Q: What does HSE06 give for Cs₄Pb₅ in I4?
A: The calculated least direct gap is 1.11 eV.

Q: What does HSE06 give for LiMo₂S₄F in P3m1?
A: The calculated band gap is 1.19 eV.

Q: What does r2SCAN give for 1T-LiVS₂?
A: The largest atomic moment is 1.62 μB, the magnetisation is 0.00 T and the size of the spin polarisation at Fermi level is 0.0 %.

Q: What does r2SCAN+U give for La₂CuNiO₆ in C2/m (remark: the magnetic order is undecided)?
A: The magnetic moment is 0.00 μB/atom.

Q: What does r2SCAN+U give for BaCr(CO₃)₂ in I4/m?
A: The magnetic moment is 0.00 μB/atom.

Task: estimate the r2SCAN+rVV10 result for TlZnScTe₃ in R3m.
Answer: formation energy -0.87 eV/atom

Q: What does r2SCAN+rVV10 give for CsMnFeSe3 in Ama2?
A: The density is 4.70 g/cm³ and the cohesive energy is 3.79 eV/atom.

Task: estimate the r2SCAN result for Nd2ZnGa in Fm-3m.
Answer: volume 25.0 Å³/atom

Task: estimate the the RPA on formation and cohesion (on PBEsol's orbitals) result for anti-Ruddlesden-Popper Ca₄Sb₂O in I4/mmm.
Answer: formation energy by the RPA -1.78 eV per atom and cohesive energy by the RPA 3.76 eV per atom

Q: What does r2SCAN+U give for RbFeCrF6 in I-4m2?
A: The density is 3.94 g/cm³.

Q: What does r2SCAN give for Sr₂SiO₄ in P3̄m1?
A: The volume is 14.8 Å³/atom.

Task: estimate the r2SCAN result for LiFeTeBr in P4/nmm.
Answer: magnetic moment 0.00 μB/atom

Q: What does r2SCAN with independent particles and G0W0's gap, where absorption reaches 1 per μm give for MgIn₂Se₄ in R3̄m (gap: G0W0, wavelength: 589, thickness: 500)?
A: The photon energy at which absorption reaches 1 per μm is 1.91 eV.

Q: What does r2SCAN give for ScTaO4 in P-1?
A: The formation energy is -3.47 eV/atom.

Task: estimate the r2SCAN result for WCoSi in Pnma.
Answer: bulk modulus 276 GPa

Q: What does r2SCAN+rVV10 give for LaY₃P₄ in C2/m?
A: The density is 4.59 g/cm³, the energy above competing phases is 16 meV/atom, the cohesive energy is 5.78 eV/atom and the states at Fermi level is 0.07 per eV per atom.

Q: What does r2SCAN give for Zr₂Co₃Bi₂ in P4̄m2?
A: The volume is 17.9 Å³/atom.

Q: What does PBE give for LiMgAuGe in F4̄3m?
A: The calculated band gap is 0.00 eV.

Q: What does r2SCAN give for Na₅(C₂)(CN)(CN₂) in Imm2?
A: The density is 2.06 g/cm³, the energy above competing phases is 108 meV/atom and the cohesive energy is 4.44 eV/atom.

Q: What does r2SCAN give for Co₂₁Ir₂Pt₆ in C2/m?
A: The density is 13.09 g/cm³, the energy above competing phases is 60 meV/atom, the cohesive energy is 5.13 eV/atom and the states at Fermi level is 0.85 per eV per atom.

Task: estimate the r2SCAN result for Rb2Ba4Si2O9 in I4/m.
Answer: calculated least direct gap 3.38 eV

Q: What does r2SCAN+rVV10 give for NaYCu₂O₄ in P4/mmm?
A: The magnetic moment is 0.00 μB/atom.

Q: What does r2SCAN give for Ca₄LaSbTe₄ in Cmmm?
A: The formation energy is -1.80 eV/atom.

Task: estimate the r2SCAN+rVV10 result for TlAgHgTe₂ in Cmc2₁.
Answer: formation energy -0.18 eV/atom